{"formula": "amorphous GaGeSe (atomic ratio Ga:Ge:Se = 14:29:57)", "xc": "r2SCAN with HSE06's shift", "remark": "a learned potential made the glass; this method failed a lab check: Tauc gap, between like materials", "theoretical Eg (Tauc) [eV]": 1.39}
{"formula": "amorphous Y80Ti20 oxide", "xc": "DFT-r2SCAN", "remark": "a learned potential made the glass", "DC dielectric constant": 21.8}
{"formula": "amorphous In28.8Al5.1Hf5.1O61", "xc": "DFT-r2SCAN", "remark": "a learned potential made the glass", "DC dielectric constant": 15.0}
{"formula": "amorphous Al11.4Hf11.4Ta10.7O66.6", "xc": "DFT-r2SCAN", "remark": "a learned potential made the glass", "DC dielectric constant": 14.1}
{"formula": "amorphous GaAsSe (atomic ratio Ga:As:Se = 24:34:42)", "xc": "r2SCAN+rVV10", "remark": "a learned potential made the glass", "mass density [g/cc]": 4.739, "Young's modulus [GPa]": 32.8, "mean coordination": 3.07, "average bond length [angstrom]": 2.454, "per-atom formation energy [eV/atom]": -0.302}
{"formula": "amorphous Al23.5Si10.5K6.5O59.5", "xc": "r2SCAN with HSE06's shift", "remark": "a learned potential made the glass", "theoretical Eg (Tauc) [eV]": 5.85, "refractive index at 633 nm": 1.534}
{"formula": "amorphous Si27Ge12Te61 oxide", "xc": "DFT-r2SCAN", "remark": "a learned potential made the glass", "DC dielectric constant": 12.9}
{"formula": "amorphous GeSbTe (atomic ratio Ge:Sb:Te = 34:33:33)", "xc": "r2SCAN+rVV10", "remark": "a learned potential made the glass", "mass density [g/cc]": 5.736, "Young's modulus [GPa]": 31.5, "mean coordination": 3.07, "average bond length [angstrom]": 2.731, "per-atom formation energy [eV/atom]": 0.0912}
{"formula": "amorphous In28.9W4.8Si2.9O63.4", "xc": "r2SCAN with HSE06's shift", "remark": "a learned potential made the glass", "theoretical Eg (Tauc) [eV]": 3.02, "refractive index at 633 nm": 2.036}
{"formula": "amorphous SiSe (atomic ratio Si:Se = 27:73)", "xc": "r2SCAN+rVV10", "remark": "a learned potential made the glass", "mass density [g/cc]": 3.401, "Young's modulus [GPa]": 10.6, "mean coordination": 2.54, "average bond length [angstrom]": 2.300, "per-atom formation energy [eV/atom]": -0.320}
{"formula": "amorphous La17.6Ti16.2Ta2.2O64.1", "xc": "DFT-r2SCAN", "remark": "a learned potential made the glass", "DC dielectric constant": 24.0}
{"formula": "amorphous Al60Si27Ca13 oxide", "xc": "DFT-r2SCAN", "remark": "a learned potential made the glass", "DC dielectric constant": 7.75}